DFT results

compound, symmetry, method, result
Li2Sr3Sn5, P4/mbm, r2SCAN, net magnetization 0.00 μ_B/atom
hafnium zirconium boride Hf2ZrB6, "P6/mmm, hexagonal", r2SCAN, shear modulus of elasticity 249 GPa; tensile modulus 561 GPa